formula  case  method  remark  quadrupole coupling C_Q of ¹⁷O [MHz]
non-crystalline InGaZnO<sub>4</sub> formed by cooling at 3 kelvin per picosecond  O atom (bonded to 2 In and 1 Ga; 3.42 Å from the defect) at an O vacancy (charge 0; the missing O was bonded to 1 In and 2 Ga; nearest metals Ga at 1.7 Å, In at 1.9 Å, Ga at 2.4 Å, In at 3.3 Å and Ga at 3.4 Å)  HSE06 on r²SCAN geometries  such values missed their lab check; a learned potential made the glass  4.68